First-principles data

[GGA-PBEsol] B20 manganese monosilicide, ε_biax = +0.5% in the (110) plane: density = 6.075 g/cc, avg. NN distance rNN = 2.272 Å, smallest first-neighbour distance of silicon = 2.267 Å, largest Si–ligand distance in the first coordination shell = 2.785 Å, out-of-plane strain normal to (110) = -0.276 %; vs expt.: unstrained MnSi (FeSi type, P213): density 5.815 g/cm³
[HSE] KGaSiS₄ in C2: density = 2.413 g/cc, avg. NN distance rNN = 2.283 Å, length of lattice vector a = 9.226 Å, cell length b = 25.69 Å, c-axis lattice parameter = 6.496 Å, lattice angle β of the conventional cell = 134.7 deg
[GGA-PBEsol] CoNi in Pm-3m: density = 9.278 g/cc, avg. NN distance rNN = 2.391 Å, length of lattice vector a = 2.761 Å, minimum Ni–neighbor distance d_min = 2.391 Å
[GGA-PBEsol] MnPt₃Co₂ in Pmm2: density = 15.78 g/cc, avg. NN distance rNN = 2.534 Å, length of lattice vector a = 2.681 Å, cell length b = 4.122 Å, c-axis lattice parameter = 7.216 Å, ⟨dNN⟩ (Pt site, 8-fold coordination) = 2.628 Å
[r²SCAN] Pb₃CdSe₄ in I4/mmm, I4mm ordered phase: density = 7.799 g/cc, avg. NN distance rNN = 2.954 Å, length of lattice vector a = 6.092 Å, c-axis lattice parameter = 24.09 Å
[r²SCAN] Cs₂Na₃Br₅ in C2/m: density = 3.483 g/cc, avg. NN distance rNN = 3.043 Å, length of lattice vector a = 16.05 Å, cell length b = 4.644 Å, c-axis lattice parameter = 11.44 Å, lattice angle β of the conventional cell = 124.8 deg
[r²SCAN] sulphur trioxide (SO₃) in P6₃22: density = 4.466 g/cc, avg. NN distance rNN = 1.697 Å, length of lattice vector a = 4.218 Å, c-axis lattice parameter = 3.863 Å, ⟨dNN⟩ (S site, 6-fold coordination) = 1.697 Å; vs expt.: SO3 (γ, Pna21): density 2.29 g/cm³
[GGA-PBEsol] Mn₃Ru₄Zn in R3̄m: density = 10.30 g/cc, avg. NN distance rNN = 2.518 Å, length of lattice vector a = 4.161 Å, c-axis lattice parameter = 20.45 Å, d_avg (Mn site to first-shell neighbours) = 2.677 Å
[GGA-PBEsol] SnCdTe2 in P-4m2: density = 5.209 g/cc, avg. NN distance rNN = 2.911 Å, length of lattice vector a = 4.621 Å, c-axis lattice parameter = 14.52 Å, ⟨dNN⟩ (Sn site, 4-fold coordination) = 3.062 Å
[rev-vdW-DF2] TaVSe4 in P2/m: density = 7.195 g/cc, avg. NN distance rNN = 2.533 Å, length of lattice vector a = 5.959 Å, cell length b = 3.435 Å, c-axis lattice parameter = 6.177 Å, lattice angle β of the conventional cell = 90.03 deg
[r2SCAN+rVV10] NbHfPt2S8 in C2/m: density = 6.368 g/cc, avg. NN distance rNN = 2.440 Å, length of lattice vector a = 23.12 Å, cell length b = 3.513 Å, c-axis lattice parameter = 6.106 Å, lattice angle β of the conventional cell = 105.2 deg
[r²SCAN] AgPd₂Sn₄ in R3̄m: density = 8.523 g/cc, avg. NN distance rNN = 2.748 Å, length of lattice vector a = 4.390 Å, c-axis lattice parameter = 27.86 Å, ⟨dNN⟩ (Pd site, 8-fold coordination) = 2.772 Å